First-principles data

A H_{i} center in cubic AlAs (overall spin moment 0 μB when the defect charge is +1, 1 μB when it is 0) was studied in HISS (remark: one charge is never the lowest (negative U); from an extrapolated curve; such values missed their lab check), where its relaxation energy (charge 0, from the geometry of charge +1) equals 0.95 eV.
A nearest-neighbor Al_{Si}–Al_{Si} pair in 4H-CSi (hh configuration (hexagonal Si site + hexagonal Si site), total magnetic moment 1 μB for q = -1 and 0 μB for q = -2) was studied in HSE06 hybrid DFT (remark: the pair isn't bound at some charges; such values missed their lab check), where its relaxation energy (charge -1, from the geometry of charge -2) equals 0.28 eV, its Huang Rhys factor (charge -1, from the geometry of charge -2) equals 4.1, its effective phonon energy (charge -1, along the -1/-2 configuration coordinate) equals 56 meV, its relaxation energy (charge -2, from the geometry of charge -1) equals 0.36 eV, its Huang Rhys factor (charge -2, from the geometry of charge -1) equals 4.9 and its effective phonon energy (charge -2, along the -1/-2 configuration coordinate) equals 65 meV.
Within HISS, a Pt_{Zr} center in m-O2Zr (spin magnetic moments of 1 and 0 μB in charge states -3 and -4, respectively, metastable in charge state -3) (remark: it has rearranged away from the named sites; one charge is never the lowest (negative U); such values missed their lab check) is found to have a relaxation energy (charge -3, from the geometry of charge -4) of 1.33 eV, a Huang Rhys factor (charge -3, from the geometry of charge -4) of 48, an effective phonon energy (charge -3, along the -3/-4 configuration coordinate) of 23 meV, a relaxation energy (charge -4, from the geometry of charge -3) of 1.56 eV, a Huang Rhys factor (charge -4, from the geometry of charge -3) of 65 and an effective phonon energy (charge -4, along the -3/-4 configuration coordinate) of 21 meV.
Re on Zn's site in wurtzite ZnO [P63mc] (net spin 2 μB at charge +3 and 3 μB at charge +2) was studied in HISS (remark: such values missed their lab check), where its relaxation energy (charge +3, from the geometry of charge +2) equals 1.50 eV, its Huang Rhys factor (charge +3, from the geometry of charge +2) equals 50, its effective phonon energy (charge +3, along the +3/+2 configuration coordinate) equals 28 meV, its effective phonon energy (charge +2, along the +3/+2 configuration coordinate) equals 29 meV and its emission width at 0 K (hole capture at charge +2) equals 0.50 eV.
Mg on Hf's site next to interstitial H in monoclinic HfO2 [P21/c] (net spin 1 μB at charge 0 and 0 μB at charge -1) was studied in r2SCAN meta-GGA (remark: one charge is never the lowest (negative U); from an extrapolated curve; such values missed their lab check), where its relaxation energy (charge 0, from the geometry of charge -1) equals 0.96 eV and its Huang Rhys factor (charge 0, from the geometry of charge -1) equals 34.
Within DD-r²SCAN, a nearest-neighbor C_{O}–Cu_{i} pair in alpha-quartz O2Si [P3221] (spin magnetic moments of 1 and 0 μB in charge states 0 and -1, respectively, metastable in charge state -1) (remark: such values missed their lab check) is found to have a relaxation energy (charge 0, from the geometry of charge -1) of 1.09 eV, a Huang Rhys factor (charge 0, from the geometry of charge -1) of 22, an effective phonon energy (charge 0, along the 0/-1 configuration coordinate) of 39 meV, a relaxation energy (charge -1, from the geometry of charge 0) of 1.05 eV, a Huang Rhys factor (charge -1, from the geometry of charge 0) of 22 and an effective phonon energy (charge -1, along the 0/-1 configuration coordinate) of 38 meV.
Within DD-r²SCAN, Bi on Hf's site in HfSiO4 [I41/amd] (net spin 0 μB at charge +1 and 1 μB at charge 0) (remark: such values missed their lab check) is found to have a relaxation energy (charge +1, from the geometry of charge 0) of 1.08 eV, a Huang Rhys factor (charge +1, from the geometry of charge 0) of 18, an effective phonon energy (charge +1, along the +1/0 configuration coordinate) of 54 meV, a relaxation energy (charge 0, from the geometry of charge +1) of 1.20 eV, a Huang Rhys factor (charge 0, from the geometry of charge +1) of 20 and an effective phonon energy (charge 0, along the +1/0 configuration coordinate) of 54 meV.
A nearest-neighbor As_{Si}–N_{i} pair in diamond cubic Si [Fd-3m] (overall spin moment 1 μB when the defect charge is +1, 0 μB when it is 0) was studied in HISS (remark: one charge is never the lowest (negative U); such values missed their lab check), where its relaxation energy (charge +1, from the geometry of charge 0) equals 0.38 eV, its Huang Rhys factor (charge +1, from the geometry of charge 0) equals 23, its effective phonon energy (charge +1, along the +1/0 configuration coordinate) equals 17 meV, its relaxation energy (charge 0, from the geometry of charge +1) equals 0.55 eV, its Huang Rhys factor (charge 0, from the geometry of charge +1) equals 17 and its effective phonon energy (charge 0, along the +1/0 configuration coordinate) equals 32 meV.
Within HSE06 hybrid DFT, a nearest-neighbor Al_{Zn}–V_{In} pair in GaInO4Zn [P2/m] (with an ordered cation distribution, In sublattice site surrounded by 6 O at 2.19 Å on average, net spin moment 1 μB when the charge is +1 and 2 μB when it is 0, in a metastable geometry when it is +1) (remark: the same atoms are lower as another defect; may be a broken-symmetry spin state; one charge is never the lowest (negative U); the spin is unsure; from an extrapolated curve; such values missed their lab check) is found to have a relaxation energy (charge +1, from the geometry of charge 0) of 1.13 eV and a Huang Rhys factor (charge +1, from the geometry of charge 0) of 37.
Within HSE06 hybrid DFT, N on O's site in cubic Y2O3 [Ia-3] (net spin 1 μB at charge +4 and 2 μB at charge +3, in a metastable form at charge +3) (remark: it has rearranged away from the named sites; one charge is never the lowest (negative U); a lower electronic state was found; such values missed their lab check) is found to have a relaxation energy (charge +4, from the geometry of charge +3) of 1.06 eV, a Huang Rhys factor (charge +4, from the geometry of charge +3) of 31, an effective phonon energy (charge +4, along the +4/+3 configuration coordinate) of 29 meV, a relaxation energy (charge +3, from the geometry of charge +4) of 1.08 eV, a Huang Rhys factor (charge +3, from the geometry of charge +4) of 30 and an effective phonon energy (charge +3, along the +4/+3 configuration coordinate) of 30 meV.
A Pd_{Ti} center in tetragonal O3SrTi (overall spin moment 1 μB when the defect charge is -1, 2 μB when it is -2) was studied in r2SCAN meta-GGA (remark: depends on the cell's size; may include a distortion of the host itself; such values missed their lab check), where its relaxation energy (charge -1, from the geometry of charge -2) equals 0.98 eV, its Huang Rhys factor (charge -1, from the geometry of charge -2) equals 26, its effective phonon energy (charge -1, along the -1/-2 configuration coordinate) equals 30 meV, its effective phonon energy (charge -2, along the -1/-2 configuration coordinate) equals 31 meV and its emission width at 0 K (hole capture at charge -2) equals 0.49 eV.
A nearest-neighbor N_{O}–H_{i} pair in beta-Ga2O3 [C2/m] (O site with 3 Ga ligands, mean bond length 1.87 Å, net spin moment 1 μB when the charge is +1 and 0 μB when it is 0, metastable geometry at charge +1) was studied in DD-r²SCAN (remark: one charge is never the lowest (negative U); from an extrapolated curve; such values missed their lab check), where its relaxation energy (charge +1, from the geometry of charge 0) equals 1.29 eV and its Huang Rhys factor (charge +1, from the geometry of charge 0) equals 37.
A Re_{Al} center in alpha-Al2O3 [R-3c] (overall spin moment 0 μB when the defect charge is +4, 1 μB when it is +3) was studied in r2SCAN meta-GGA (remark: an unsure charge correction; such values missed their lab check), where its relaxation energy (charge +4, from the geometry of charge +3) equals 0.94 eV, its Huang Rhys factor (charge +4, from the geometry of charge +3) equals 12, its effective phonon energy (charge +4, along the +4/+3 configuration coordinate) equals 63 meV, its relaxation energy (charge +3, from the geometry of charge +4) equals 0.98 eV, its Huang Rhys factor (charge +3, from the geometry of charge +4) equals 13 and its effective phonon energy (charge +3, along the +4/+3 configuration coordinate) equals 64 meV.
Within r2SCAN meta-GGA, a nearest-neighbor Ga_{Hf}–V_{O} pair in HfO4Zr [Pc] (O site, 2 Hf + 1 Zr neighbours at a mean 2.11 Å, net moment 0 μB at charge -1 and 1 μB at charge -2) (remark: from an extrapolated curve; such values missed their lab check) is found to have a relaxation energy (charge -2, from the geometry of charge -1) of 0.71 eV and a Huang Rhys factor (charge -2, from the geometry of charge -1) of 26.
Interstitial Pd in As2Se3 [C2/m] was studied in DD-RSH-CAM (remark: a lower state may be missing; a charge may not be stable; unreliable, as a larger cell changes the relaxation energy greatly; this method missed its lab check on levels), where its relaxation energy (electron capture at charge +1) equals 0.52 eV.
A nearest-neighbor As_{Ge}–V_{Ge} pair in Ge-I (overall spin moment 1 μB when the defect charge is -2, 0 μB when it is -3) was studied in HISS (remark: such values missed their lab check), where its relaxation energy (charge -2, from the geometry of charge -3) equals 0.10 eV, its Huang Rhys factor (charge -2, from the geometry of charge -3) equals 8.5, its effective phonon energy (charge -2, along the -2/-3 configuration coordinate) equals 12 meV, its relaxation energy (charge -3, from the geometry of charge -2) equals 0.13 eV, its Huang Rhys factor (charge -3, from the geometry of charge -2) equals 10 and its effective phonon energy (charge -3, along the -2/-3 configuration coordinate) equals 12 meV.